- CaNi₃CuB in P6/mmm: r²SCAN ΔHf -0.33 eV atom⁻¹
- SrAsP in Pna2₁: GGA-PBEsol ΔHf -0.63 eV atom⁻¹
- Sb₂InSn in Cmmm: rMS-RPBEl (remark: doubtful: it includes the strain energy of another functional's geometry) ΔHf 0.00 eV atom⁻¹
- FePtNi₄ in Cmmm: SevenNet-0 (machine-learned potential) ΔHf -0.06 eV atom⁻¹
- ZrCo5 in Cmmm: GGA-PBEsol ΔHf -0.09 eV atom⁻¹
- GaSb in P2/m: RPA@r2SCAN (remark: doubtful: it includes the strain energy of another functional's geometry) ΔHf 0.19 eV atom⁻¹; vs experiment: GaSb (F-43m): formation enthalpy = -41.8 kJ/mol, or -0.217 eV/atom (298 K)
- ZrOs₂Sn in Fm3̄m: RPA@r2SCAN ΔHf -0.30 eV atom⁻¹
- Mg₃VNi₄ in R3̄m: GGA-PBEsol ΔHf -0.09 eV atom⁻¹
- PbHg₂Se₂Te in P3m1: r²SCAN ΔHf -0.23 eV atom⁻¹
- LuMoO₄ in C2/c: vdW-DF (remark: doubtful: it includes the strain energy of another functional's geometry) ΔHf -2.83 eV atom⁻¹
- W₂VSnTe₈ in P3m1: PET-OMat-S (machine-learned potential) (remark: doubtful: it includes the strain energy of another functional's geometry) ΔHf 0.02 eV atom⁻¹
- TiRhCoCu in Pmmm: MACE-MPA-0 (machine-learned potential) ΔHf -0.38 eV atom⁻¹
- Nd₂CuO₄ in I4/mmm: MACE-MPA-0 (machine-learned potential) ΔHf -2.72 eV atom⁻¹
- AuCu₂Sn₄ in R3̄m: BEEF-vdW (remark: doubtful: it includes the strain energy of another functional's geometry) ΔHf 0.00 eV atom⁻¹
- Pb₄AtI₇ in Cm: r²SCAN (remark: doubtful: it includes the strain energy of another functional's geometry) ΔHf -0.92 eV atom⁻¹
- Ta3In2Se6 in R32: r²SCAN ΔHf -0.79 eV atom⁻¹
- Ga₂B₃NP₄ in R3m: revTPSS (remark: doubtful: it includes the strain energy of another functional's geometry) ΔHf 0.10 eV atom⁻¹
- YCuSe₂ in C2/m: GGA-PBEsol ΔHf -1.24 eV atom⁻¹
- ordered TaMo₀.₅W₀.₅Co₄ in P4̄m2: HSE (remark: doubtful: it includes the strain energy of another functional's geometry) ΔHf 0.50 eV atom⁻¹
- ordered Sb₂S₀.₅Se₁.₅Te in R3m: LDA (remark: doubtful: it includes the strain energy of another functional's geometry) ΔHf -0.22 eV atom⁻¹
- Ti₃NbC₃ in Cmcm: HSE ΔHf -0.89 eV atom⁻¹
- BeAg₂HfS₄ in I4̄2m: HSE (remark: doubtful: it includes the strain energy of another functional's geometry) ΔHf -0.87 eV atom⁻¹
- NaBaPbNbO₆ in F4̄3m: TPSS ΔHf -2.07 eV atom⁻¹
- Bi3S3O2 in I4/mmm: rev-vdW-DF2 ΔHf -0.88 eV atom⁻¹
- BaCdO₂ in P4/mmm: r2SCAN+rVV10 ΔHf -1.85 eV atom⁻¹
- Sc6ZnHgN2 in R32: MS-PBEl (remark: doubtful: it includes the strain energy of another functional's geometry) ΔHf -1.06 eV atom⁻¹
- Sc₃CoCd in P6₃/mmc: SCAN (remark: doubtful: it includes the strain energy of another functional's geometry) ΔHf -0.24 eV atom⁻¹
- MnNi₆Sn in P4/mmm: GGA-PBEsol ΔHf -0.14 eV atom⁻¹
- YLuCl₂Br₄ in C2: SevenNet-l3i5+D3(BJ) (machine-learned potential) ΔHf -2.21 eV atom⁻¹
- Cd₃SnPb₂As₃Sb₃ in Cm: HSE ΔHf -0.05 eV atom⁻¹
- Mg₃CdWO₆ in R3m: LDA (remark: doubtful: it includes the strain energy of another functional's geometry) ΔHf -2.16 eV atom⁻¹
- Pb₃Hg₃S₂Te₄ in P4mm: GGA-PBEsol ΔHf -0.18 eV atom⁻¹